Calculated properties

Ba5GeBr4 (space group I4/m); r²SCAN; heat of formation -1.73 eV atom⁻¹